Computed values

[r2SCAN+rVV10] Ca3BN3 (P4/mmm, #123): total magnetic moment per atom = 0.00 Bohr magnetons per atom
[r2SCAN] ordered Hg0.25Cd0.75 (P63/mmc, #194): total magnetic moment per atom = 0.00 Bohr magnetons per atom